Compound; Symmetry; Functional; Result
Mg14FeSn; P-6m2; DFT (r2SCAN); "avg. Bader vol. (Mg) 15.9 Å3; avg. Bader vol. (Fe) 55.2 Å3; avg. Bader vol. (Sn) 53.0 Å3"
Cu3GaCr8Se16; R3m; DFT (r2SCAN); "avg. Bader vol. (Cu) 15.1 Å3; avg. Bader vol. (Ga) 15.0 Å3; avg. Bader vol. (Cr) 10.6 Å3; avg. Bader vol. (Se) 26.4 Å3"
La2Pd4Pt2Ge; I4/mmm; DFT (r2SCAN); "avg. Bader vol. (La) 19.7 Å3; avg. Bader vol. (Pd) 19.1 Å3; avg. Bader vol. (Pt) 22.3 Å3; avg. Bader vol. (Ge) 13.5 Å3"
Mo2Ni3Si; Amm2; DFT (r2SCAN); "avg. Bader vol. (Mo) 14.0 Å3; avg. Bader vol. (Ni) 11.1 Å3; avg. Bader vol. (Si) 10.9 Å3"